Calculated properties

Fe at the Σ5 symmetric tilt grain boundary with [001] tilt axis and (310) GB plane in bcc Mo, 1 solute atom per 0.78 nm² | RPBE (remark: the same calculation in r2SCAN missed its lab check) | segregation energy from a substitutional site in bulk Mo (negative if bound) (most stable site): -0.31 eV
Cu at the coincidence interface of Mo(110) with TiN(001), one solute atom per 0.84 nm², matched at 12:10 surface cells, rotated by 26.2°, TiN strained by -1.9% and -4.1% | RPBE (remark: not checked against measurements; an idealized interface, with no sites tried inside the TiN) | segregation energy from a substitutional site in bulk Mo (negative if bound) (most stable site): -1.07 eV